DFT results

| Crystal | Symmetry | System | Theory | Remark | Isotropic part of the ²⁵Mg hyperfine tensor [MHz] | ²⁵Mg axial hyperfine parameter b (A∥ = a + 2b) [MHz] |
|---|---|---|---|---|---|---|
| MgO | Fm-3m | Li_Mg-Li_Mg pair, charge 0, spin 1, about D2h symmetry, nucleus: Mg with 6 O at 2.07 to 2.12 Å, 2.12 Å from the atom with the most spin, mean of 4 alike | r²SCAN on HSE06 geometries | HSE06, which gave the structure, may spread the hole too far; the isotropic part lacks core polarization | 1.20 | -0.06 |